Q: What does ωB97M-V/SMD//B3LYP-D4 give for H₂F₃⁻-mediated Si–N bond breaking in the Si(OH)₃-NHSi(OH)₃ cluster model of silicon nitride in water (associative pathway, 3 additional explicit waters, etchant concentration 1 mol/L) (remark: this method missed its lab check; the change with temperature is unreliable; ωB97M-V's Si-N barriers are far below those from measured etch rates)?
A: The ΔG‡ at 80 °C (maximum rise in G from the reactants or any prior minimum) is 50.0 kJ mol⁻¹ and the per-bond log10 TST rate (rate in s⁻¹) for 1 M etchant at T = 80 °C is 5.5.

Q: What does ωB97M-V/SMD//B3LYP-D4 give for Si–Si bond cleavage by aqueous NH₂O⁻ at the (100)-like SiHF-Si edge site of the H-terminated Si10 cage cluster (associative pathway, 3 additional explicit waters, etchant concentration 1 mol/L) (remark: this method missed its lab check; the change with temperature is unreliable; another path, with a much lower barrier, may be taken instead)?
A: The ΔG‡ at 80 °C (maximum rise in G from the reactants or any prior minimum) is 54.9 kJ mol⁻¹ and the per-bond log10 TST rate (rate in s⁻¹) for 1 M etchant at T = 80 °C is 4.8.

Task: estimate the ωB97M-V/SMD//B3LYP-D4 result for the reaction in which HCl cleaves the Ge–N bond of GeF₃-NH₂, a model fragment of an oxidised germanium nitride surface, in an aqueous medium (explicit solvation by 3 extra waters, 1 molar etchant in preassociated form, associative channel) (remark: this method missed its lab check; the change with temperature is unreliable).
Answer: ΔG‡ at 80 °C (maximum rise in G from the reactants or any prior minimum) 86.3 kJ mol⁻¹ and log10 of the reaction rate per bond in 1/s from the Eyring equation at 80 °C with the preassociated etchant complex at 1 M 0.1

Q: What does ωB97M-V/SMD//B3LYP-D4 give for Ge-Si bond breaking by OH⁻(aq) in SiGe modeled as a Ge(SiH₃)(OH)₂-SiH₃ cluster (associative pathway, 6 additional explicit waters, etchant concentration 1 mol/L) (remark: this method missed its lab check; the change with temperature is unreliable; ωB97M-V's barriers for Ge and SiGe are far above those from measured etch rates)?
A: The ΔG‡ at 80 °C (maximum rise in G from the reactants or any prior minimum) is 80.1 kJ mol⁻¹ and the per-bond log10 TST rate (rate in s⁻¹) for 1 M etchant at T = 80 °C is 1.0.